Simulation summary

* Sr3GeO5 (P-43m), on the lattice of Ba3GeO5: r2SCAN calculated VBM–CBM gap 2.56 eV
* Au2CrO2 (P-3m1): WC (remark: doubtful) DOS within ~0.2 eV of E<sub>F</sub> 0.475 states/eV per atom
* Al<sub>7</sub>Ni (Fm-3m, #225): PBEsol (remark: doubtful: the k-mesh, or the interpolation on it, may be too coarse) DOS within ~0.2 eV of E<sub>F</sub> 0.475 states/eV per atom
* TlSr<sub>2</sub>IO<sub>6</sub> (R3, #146): r2SCAN (remark: without LO-TO splitting) maximum zone-center phonon frequency (no LO-TO splitting) 675 cm^-1